First-principles data

When CdMg3 (P6_3/mmc) is calculated with r²SCAN, the magnetic moment per atom is 0.00 μ_B/atom. We ran r²SCAN on Ru2ULa4 (C2/c) and found that its magnetic moment per atom is 0.00 μ_B/atom. When VNaB4 (P6/mmm) is calculated with r²SCAN, the magnetic moment per atom is 0.00 μ_B/atom. We ran r²SCAN on NiNdAs (P6_3/mmc) (remark: 4f moments left out) and found that its magnetic moment per atom is 0.00 μ_B/atom. When GaInZn2O5 (P6_3/mmc) is calculated with HSE06, the magnetic moment per atom is 0.00 μ_B/atom. When MoZrC2 (R-3m) is calculated with r²SCAN, the magnetic moment per atom is 0.00 μ_B/atom. When BeBaCl4 (I-4) is calculated with r²SCAN+rVV10, the magnetic moment per atom is 0.00 μ_B/atom. When CaW2B6 (Immm) is calculated with r²SCAN, the magnetic moment per atom is 0.00 μ_B/atom. We ran PBEsol on SnZr2Sb3 (P-4m2) and found that its magnetic moment per atom is 0.00 μ_B/atom. We ran r²SCAN+rVV10 on CdAsS3 (C2/m) and found that its magnetic moment per atom is 0.00 μ_B/atom. When Sn3GaAu4Sb (R3m) is calculated with r²SCAN+rVV10, the magnetic moment per atom is 0.00 μ_B/atom. We ran r²SCAN on ThRh3B (P-6m2) and found that its magnetic moment per atom is 0.00 μ_B/atom. When Hf2TiSb3 (R-3m) is calculated with r²SCAN+rVV10, the magnetic moment per atom is 0.00 μ_B/atom. When K2TlAlS4 (I-4) is calculated with r²SCAN, the magnetic moment per atom is 0.00 μ_B/atom. We ran r²SCAN+rVV10 on AlGaLi2O4 (P2_1) and found that its magnetic moment per atom is 0.00 μ_B/atom. When ThSb2O8B2 (R-3m) is calculated with r²SCAN+rVV10, the magnetic moment per atom is 0.00 μ_B/atom.